Calculated properties

Q: What does r²SCAN give for Ca2LaReO12P2 (I41/amd)?
A: The formation enthalpy is -2.9 eV/atom.